{"formula": "AgBaO2", "sg": "P4/mmm, #123", "case": "Ca substituting for Ba (Ca_Ba), 25% Ca", "xc": "r2SCAN meta-GGA", "mean density of states in a window of roughly ±0.4 eV centred on EF [states/eV per atom]": 0.167}
{"formula": "Bi4Ag4Pb3Ca", "sg": "Cm, #8", "xc": "HSE06 hybrid DFT", "mean density of states in a window of roughly ±0.4 eV centred on EF [states/eV per atom]": 0.196}
{"formula": "Al6Pt4Ca", "sg": "P-6m2, #187", "xc": "HSE06 hybrid DFT", "mean density of states in a window of roughly ±0.4 eV centred on EF [states/eV per atom]": 0.296}
{"formula": "Ni2VTiSi2Ge2", "sg": "Fmmm, #69", "xc": "r²SCAN+rVV10", "mean density of states in a window of roughly ±0.4 eV centred on EF [states/eV per atom]": 0.577}
{"formula": "Pd2Ta", "sg": "Immm, #71", "xc": "DFT-LDA", "mean density of states in a window of roughly ±0.4 eV centred on EF [states/eV per atom]": 0.588}
{"formula": "MgIr2In", "sg": "Fm-3m", "case": "neutral Mg-on-In antisite, 32-atom cell", "xc": "r2SCAN meta-GGA", "mean density of states in a window of roughly ±0.4 eV centred on EF [states/eV per atom]": 0.370}
{"formula": "Sn2CuAu", "sg": "P3m1, #156", "case": "As substituting for Sn (As_Sn) (site 4 of 8), 1 in 24", "xc": "HSE06 hybrid DFT", "mean density of states in a window of roughly ±0.4 eV centred on EF [states/eV per atom]": 0.302}
{"formula": "Ga2Au2Y", "sg": "Cmme, #67", "case": "Si substituting for Ga (Si_Ga) (4-fold site), 1 in 12", "xc": "HSE06 hybrid DFT", "mean density of states in a window of roughly ±0.4 eV centred on EF [states/eV per atom]": 0.352}
{"formula": "Y2MnCuC", "sg": "P4/mmm", "xc": "DFT (PBEsol)", "remark": "not the ground state", "mean density of states in a window of roughly ±0.4 eV centred on EF [states/eV per atom]": 0.806, "electron spin polarization in an energy window around EF [%]": -44.30, "largest local spin magnetic moment μ_spin [μ_B]": 1.518}
{"formula": "MoFr2Cl6", "sg": "Fm-3m, #225", "xc": "MS0", "mean density of states in a window of roughly ±0.4 eV centred on EF [states/eV per atom]": 0.451, "electron spin polarization in an energy window around EF [%]": 100, "largest local spin magnetic moment μ_spin [μ_B]": 1.753}
{"formula": "Sn2CdAs2", "sg": "R-3m, #166", "case": "Mg substituting for Cd (Mg_Cd), 14.3% Mg", "xc": "DFT (PBEsol)", "mean density of states in a window of roughly ±0.4 eV centred on EF [states/eV per atom]": 0.308}
{"formula": "V2TiMoS8", "sg": "Pmm2", "case": "P substituting for S (next to 2 Mo and 1 V), 6.25% P", "xc": "MGGAC", "mean density of states in a window of roughly ±0.4 eV centred on EF [states/eV per atom]": 0.369, "electron spin polarization in an energy window around EF [%]": 17.42, "total magnetic moment per cell [μ_B]": 4.186, "largest local spin magnetic moment μ_spin [μ_B]": 1.025}
{"formula": "Al2B3As3Sb2", "sg": "C2", "case": "Ga substituting for Al (site 2 of 2), 1 in 10", "xc": "DFT (PBEsol)", "remark": "doubtful: it relaxed to a cell whose proportions differ from the given one's by over 8%", "mean density of states in a window of roughly ±0.4 eV centred on EF [states/eV per atom]": 0.163}
{"formula": "IrRh3", "sg": "I4/mmm", "case": "Au substituting for Rh (site 1 of 2), 1 in 24", "xc": "r²SCAN+rVV10", "mean density of states in a window of roughly ±0.4 eV centred on EF [states/eV per atom]": 1.127}
{"formula": "WHfN2", "sg": "P-6, #174", "xc": "LAK", "mean density of states in a window of roughly ±0.4 eV centred on EF [states/eV per atom]": 0.144}
{"formula": "Pd8In2Bi", "sg": "P4/mmm", "xc": "N12", "remark": "doubtful: the average over energy may be far from the value at the Fermi level itself, and can even change the other way", "mean density of states in a window of roughly ±0.4 eV centred on EF [states/eV per atom]": 0.420}